Crystal & Space group & Functional & Formation energy [eV/atom] \\
\hline
GaAg$_{2}$BS$_{4}$ & I$\bar{4}$ & DFT-PBEsol & -0.42 \\
Al$_{3}$PAsSb & Cm & optPBE-vdW & -0.47 \\
Ga$_{3}$Cu$_{2}$Sc & P6/mmm & DFT-PBEsol & -0.31 \\
GaAlSb2 & Pmm2 & PET-MAD-S 1.6 (machine-learned potential) & -0.25 \\